RuAl (Pm3̄m, No. 221), platinum substitutional on aluminum (Pt_{Al}), rich conditions defined by equilibrium with the elemental solids or by vacancy formation energies falling to zero, other intermetallic or compound phases disregarded; RPBE on r2SCAN geometries (remark: not checked against measurements); E_sol(Pt), Ru-rich, μ_Pt = E_bulk(Pt): 0.46 eV; E_sol(Pt), Al-rich, μ_Pt = E_bulk(Pt): 1.73 eV
Zr_Mo with an adjacent Se vacancy in freestanding single-layer 2H-MoSe₂; rev-vdW-DF2 (remark: not checked against measurements); E_b (energy released on pairing) for neutral pair from neutral constituents: 0.25 eV
quartz (SiO₂) (P3₂21, No. 154), carbon-magnesium pair (C_{O}–Mg_{Si}), charge 0, spin 1, about C1 symmetry, nucleus: Mg with 4 O at 1.84 to 2.21 Å, part of the defect, 2.84 Å from the atom with the most spin; PBEsol on HSE06 geometries (remark: the ground state is unsure); ²⁵Mg nuclear quadrupole coupling constant: -21.3 MHz; integrated spin magnetization in the atom's Voronoi volume: 0.010 electrons
a-In-Ga-O (cation ratio In:Ga = 1:2), O atom (bonded to 2 In and 1 Ga; 3.03 Å from the defect) at interstitial H (charge +1; as a hydroxyl; nearest metals Ga at 2.5 Å, In at 2.6 Å, In at 2.6 Å, In at 2.9 Å and In at 2.9 Å); LAK on r2SCAN geometries (remark: such values missed their lab check; a learned potential made the glass; includes a lasting rearrangement of the glass); ¹⁷O quadrupolar coupling constant C_Q: 4.27 MHz
single nitrogen solute atom on a substitutional site 5.4 Å below the (100) surface of copper, N shifts off the site during geometry optimization; rev-vdW-DF2 (remark: this method missed its lab check on pure metals); E_form(N_Cu) with respect to NH₃(g) − 3/2 H₂(g) and solid Cu: 3.47 eV
diamond cubic Si (Fd-3m), interstitial Cd, charge +2, atom: Cd with 10 Si at 2.53 to 2.82 Å, part of the defect; r2SCAN ΔSCF (remark: such values missed their lab check, which had only other elements; one k-point can split like atoms by about 0.3 eV); Cd 3d initial-state CLS vs. Cd_Si (q = -2): 3.08 eV
doubly charged C₄H₄O₄ anion in the aqueous phase, singlet; ligand, in any protonation state: succinate; ωB97M-V/SMD//B3LYP-D4 with no outer waters; intrinsic atomic orbital (IAO) charge of the most negative donor atom: -0.80 e
a-In–Ga–Zn–O with cation ratio In:Ga:Zn = 5:1:6, In atom (bonded to 6 O at 2.07 to 2.30 Å), non-defective cell, melt-quench realization 1; LAK on r2SCAN geometries (remark: such values missed their lab check, which had only other elements; a learned potential made the glass); ¹¹⁵In quadrupolar coupling constant C_Q: 196 MHz
clean m-HfO₂(1̄11), Zr atom (bonded to 4 Cl, and to 2 O of the surface) of intact adsorbed ZrCl4, coverage 0.76 × 10¹⁴ cm⁻²; r2SCAN ΔSCF on r2SCAN+rVV10 geometries (remark: its lab check passed, but had no case like this; partly dissociated, with a bond stretched by over 18%; its calibration, in a metal, may not carry over; less sure for a transition metal in a compound); Zr 3d5/2 binding energy (referenced to the vacuum level of the adsorbate-free surface, calibrated to one measured line): 187.53 eV
Bi(011̄2) surface (R3̄m, No. 166), A7 structure, 16.6 Å slab, relaxed in the 1×1 cell, cut between atomic planes 3.07 Å apart, for the Bi atom 0.13 Å below the outermost atom; r2SCAN meta-GGA (remark: may depend on the slab's thickness); outward relaxation relative to the bulk-terminated position: -0.19 Å; lateral atomic relaxation from the bulk-truncated position: 0.67 Å; q_Bader: -0.02 e; shortest Bi-Bi interatomic distance: 3.03 Å
Si DB with three Si nearest neighbours near the interface of Si(001)/SiO₂/HfO₂, 0.4 Å into the Si from interface 1, the upper (001) face of Si against SiO2, total charge +1, reaction: Si-H + H in a bond of the channel → bare Si + H2; HSE06 hybrid DFT (remark: one path at one site in one model; this method missed its lab check); initial-state energy relative to the isolated neutral dangling bond, gas-phase H₂ and a hole at the Si valence-band maximum: -0.42 eV; TS energy vs. isolated DB⁰ + H₂(g) + h⁺ at the Si VBM: 0.44 eV; energy of the final configuration relative to an isolated uncharged dangling bond, H₂ in vacuum and a hole at the valence-band maximum of silicon: -0.02 eV
N on O's site in amorphous In-Ga-Zn oxide (In:Ga:Zn = 2:3:1), mean over 6 sites with 1 In + 2 Ga around the replaced O; HSE06 hybrid DFT (remark: a learned potential made the glass; not checked against measurements, and a related check on crystals missed; the RPA puts such levels lower in energy); charge-state transition level (+/−) under the CBM: 1.08 eV
single Co atom on freestanding pristine monolayer HfSe₂ in the 1T phase; rev-vdW-DF2 on r2SCAN+rVV10 geometries (remark: the same calculation in r2SCAN+rVV10 missed its lab check); E_b at the lowest-energy site, relative to the free atom (positive = bound): 4.00 eV; energy at the top of the pass-through barrier, relative to the atom far from the sheet: -2.38 eV
single Pt adatom on a pseudomorphic Pt monolayer on Ru(0001); transition-state theory on RPBE with r2SCAN+rVV10's prefactor (remark: not checked against measurements; the added element's arrangement is assumed); jump rate per path along the easiest diffusion direction at 25 °C: 2.5e+09 s⁻¹; jump rate per path along the easiest diffusion direction at 100 °C: 9.1e+09 s⁻¹; jump rate per path along the easiest diffusion direction at 250 °C: 3.9e+10 s⁻¹
CaAu2Si2 (I4/mmm), r2SCAN structure; HSE06 + Boltzmann transport with a constant mean free path (remark: not checked against measurements); orbital magnetoresistance with the field perpendicular to the current (three-axis average, field × mean free path = 100 T nm): 0.54 %; orbital magnetoresistance with the field perpendicular to the current (three-axis average, field × mean free path = 1000 T nm): 19 %; orbital Δρ/ρ (B ∥ I, three-axis average, Bℓ = 100 T nm): 0.25 %; orbital Δρ/ρ (B ∥ I, three-axis average, Bℓ = 1000 T nm): 11 %
Si₃N₄/GaN system (polar GaN orientations), Si atom (bonded to 3 N at 1.75 to 1.77 Å and 1 Si at 2.42 Å; 1.8 Å from the defect's centre; 2.2 Å into the amorphous Si3N4 from the interface at the Ga face (0001) of GaN) at an N vacancy (charge -1; 1.5 Å into the amorphous Si3N4 from the interface at the Ga face (0001) of GaN) in a stack; r2SCAN ΔSCF on HSE06 geometries (remark: atoms' shifts narrowly missed their lab check; one small model of the interface; a bond of the stack has broken; the frozen core made Si's shifts 12% too large in test molecules); ΔBE (Si 2p, same atom, with defect minus without): -1.33 eV